[HSE06+D3(BJ)] chlorine (Cl) in Pbca, No. 61: hole effective mass mh* harmonically averaged over directions = 1.905 m_0
[PBEsol+D3(BJ)] Bi2Mg3S2Cl8 in C2/m, No. 12 (remark: doubtful): hole effective mass mh* harmonically averaged over directions = 1.991 m_0
[TASK] LiCdInSe3 in Cm, +1% biaxial strain in the (010) plane (remark: doubtful): hole effective mass mh* harmonically averaged over directions = 0.612 m_0
[DFT-PBEsol] palmierite-type strontium orthovanadate, +0.75% [1-100] uniaxial strain (remark: doubtful): hole effective mass mh* harmonically averaged over directions = 2.086 m_0
[r2SCAN+D4] C4O2Se4 in P21/c, No. 14, +1.5% (010) biaxial strain: hole effective mass mh* harmonically averaged over directions = 3.335 m_0, strain energy = 0.973 meV/atom, average in-plane stress (tensile positive) = 0.500 GPa
[DFT-PBEsol] GaAlYN3 in Imm2, No. 44: hole effective mass mh* harmonically averaged over directions = 0.440 m_0
[DFT-r2SCAN] In3Sc4N7 in I4/mmm, No. 139, at p = 3 GPa: hole effective mass mh* harmonically averaged over directions = 0.501 m_0, median optical transition energy E_med = 5.615 eV
[DFT-PBEsol] NaBeBi in P4/nmm: hole effective mass mh* harmonically averaged over directions = 0.096 m_0
[DFT-r2SCAN] Mg3Hg2Se5 in I-4m2, -0.75% biaxial strain in the (001) plane: hole effective mass mh* harmonically averaged over directions = 0.397 m_0, strain energy = 0.420 meV/atom, average in-plane stress (tensile positive) = -0.314 GPa
[r2SCAN+rVV10] C5BCl2MnO5 in Fdd2, at 3 GPa (remark: doubtful): hole effective mass mh* harmonically averaged over directions = 6.274 m_0
[DFT-r2SCAN] Y2Se3 in Ia-3: hole effective mass mh* harmonically averaged over directions = 0.651 m_0
[PBEsol+D3(BJ)] CuInBr4 in C2/m (remark: doubtful): hole effective mass mh* harmonically averaged over directions = 1.540 m_0
[GLLB-SC] B6As5Sb in Pm, No. 6, -1% (100) biaxial strain: hole effective mass mh* harmonically averaged over directions = 0.243 m_0
[DFT-r2SCAN] H8TiP2F6 in P-3m1 (remark: doubtful): hole effective mass mh* harmonically averaged over directions = 8.291 m_0
[HISS] MnBa2P2O8 in C2/m, No. 12, -0.8% (001) biaxial strain: hole effective mass mh* harmonically averaged over directions = 1.765 m_0, maximum site-projected spin moment = 4.365 Bohr magnetons, strain energy = 1.034 meV/atom, average in-plane stress (tensile positive) = -1.282 GPa
[mBJ] Al5P2AsSb2 in Imm2, No. 44: hole effective mass mh* harmonically averaged over directions = 0.311 m_0